## Nb₅Ni₂B₅ [Cmcm]
DFT-PBEsol results
phonon-limited resistivity at 300 K along the best direction: 15.35 μΩ cm
ratio of the highest to the lowest resistivity by direction: 2.28
phonon-limited resistivity at 77 K by Ziman's formula: 1.56 μΩ cm
rise of the phonon-limited resistivity with temperature at 300 K: 0.457 % per K
Drude lifetime of the electrons at 300 K: 20.4 fs
plasma energy in PBEsol: 3.19 eV

## Fe₂NiH [P3̄m1]
DFT-PBEsol results
phonon-limited resistivity at 300 K along the best direction: 4.91 μΩ cm
mean spin polarisation of a current that phonons alone scatter: 93 %
size of the mean spin polarisation of a current that phonons alone scatter: 93 %
largest spin polarisation along any direction of a current that phonons alone scatter: 95 %

## YSc₂Ti₃B₁₂ [P6/mmm]
DFT-PBEsol results
phonon-limited resistivity at 300 K along the best direction: 6.74 μΩ cm
ratio of the highest to the lowest resistivity by direction: 1.50
phonon-limited resistivity at 77 K by Ziman's formula: 0.24 μΩ cm
rise of the phonon-limited resistivity with temperature at 300 K: 0.545 % per K
Drude lifetime of the electrons at 300 K: 24.8 fs
plasma energy in PBEsol: 5.10 eV

## ScSe [P63/mmc], spin-orbit: if heavy
DFT-r2SCAN results
phonon-limited resistivity at 300 K along the best direction: 23.27 μΩ cm
ratio of the highest to the lowest resistivity by direction: 1.94
phonon-limited resistivity at 77 K by Ziman's formula in r2SCAN, with any correction for spin-orbit coupling: 4.77 μΩ cm
rise of the phonon-limited resistivity with temperature at 300 K in r2SCAN, with any correction for spin-orbit coupling: 0.369 % per K
Drude lifetime of the electrons at 300 K in r2SCAN, with any correction for spin-orbit coupling: 11.1 fs
plasma energy in r2SCAN, with any correction for spin-orbit coupling: 3.59 eV

## molybdenum mononitride (MoN) [P6̄m2], spin-orbit: if heavy
DFT-r2SCAN results
phonon-limited resistivity at 300 K along the best direction: 16.68 μΩ cm
ratio of the highest to the lowest resistivity by direction: 6.69
phonon-limited resistivity at 77 K by Ziman's formula in r2SCAN, with any correction for spin-orbit coupling: 2.69 μΩ cm
rise of the phonon-limited resistivity with temperature at 300 K in r2SCAN, with any correction for spin-orbit coupling: 0.407 % per K
Drude lifetime of the electrons at 300 K in r2SCAN, with any correction for spin-orbit coupling: 5.5 fs
plasma energy in r2SCAN, with any correction for spin-orbit coupling: 6.17 eV

## Ti₂InC [P6₃/mmc], spin-orbit: if heavy
DFT-r2SCAN results
phonon-limited resistivity at 300 K along the best direction: 8.65 μΩ cm
ratio of the highest to the lowest resistivity by direction: 4.91
phonon-limited resistivity at 77 K by Ziman's formula in r2SCAN, with any correction for spin-orbit coupling: 1.03 μΩ cm
rise of the phonon-limited resistivity with temperature at 300 K in r2SCAN, with any correction for spin-orbit coupling: 0.431 % per K
Drude lifetime of the electrons at 300 K in r2SCAN, with any correction for spin-orbit coupling: 31.7 fs
plasma energy in r2SCAN, with any correction for spin-orbit coupling: 3.62 eV

## Mn₅FeBi₃Sb₃ [R3]
DFT-PBEsol results
phonon-limited resistivity at 300 K along the best direction: 25.02 μΩ cm
mean spin polarisation of a current that phonons alone scatter: 92 %
size of the mean spin polarisation of a current that phonons alone scatter: 92 %
largest spin polarisation along any direction of a current that phonons alone scatter: 93 %

## Ba2FeO4 [I4/mmm]
DFT-PBEsol results
phonon-limited resistivity at 300 K along the best direction: 71.43 μΩ cm
mean spin polarisation of a current that phonons alone scatter: -2 %
size of the mean spin polarisation of a current that phonons alone scatter: 2 %
largest spin polarisation along any direction of a current that phonons alone scatter: 92 %

## Cs₆SCl [C2/m]
DFT-r2SCAN results
phonon-limited resistivity at 300 K along the best direction: 19.96 μΩ cm

## full-Heusler MnCo₂As
DFT-PBEsol results
phonon-limited resistivity at 300 K along the best direction: 12.01 μΩ cm
mean spin polarisation of a current that phonons alone scatter: 86 %
size of the mean spin polarisation of a current that phonons alone scatter: 86 %
largest spin polarisation along any direction of a current that phonons alone scatter: 86 %

## RhSn₃ [Cmce]
DFT-r2SCAN results
phonon-limited resistivity at 300 K along the best direction: 22.42 μΩ cm
ratio of the highest to the lowest resistivity by direction: 3.50
phonon-limited resistivity at 77 K by Ziman's formula in r2SCAN: 6.02 μΩ cm
rise of the phonon-limited resistivity with temperature at 300 K in r2SCAN: 0.346 % per K
Drude lifetime of the electrons at 300 K in r2SCAN: 11.2 fs
plasma energy in r2SCAN: 3.82 eV

## Sc₁₂C₅S₇ [C2/m]
DFT-PBEsol results
phonon-limited resistivity at 300 K along the best direction: 19.14 μΩ cm
ratio of the highest to the lowest resistivity by direction: 2.03
phonon-limited resistivity at 77 K by Ziman's formula: 1.52 μΩ cm
rise of the phonon-limited resistivity with temperature at 300 K: 0.452 % per K
Drude lifetime of the electrons at 300 K: 22.6 fs
plasma energy in PBEsol: 3.06 eV